DFT results

pristine Ru(0001), bis(ethylcyclopentadienyl)ruthenium adsorbed on a full inhibitor layer of trichloro(propyl)silane (bound by Si(nPr)Cl3 → SiC3H7Cl* + 2 Cl*; 1.3 per nm²), less one molecule per cell,, in-plane cell area 1.57 nm², pressure of the gas 10 Pa by transition-state theory on r2SCAN+rVV10 (remark: not checked against measurements; with estimated vibrations) → log10 of the equilibrium site occupancy (fraction of sites) by the intact molecule at 250 °C, neglecting reactions 0.0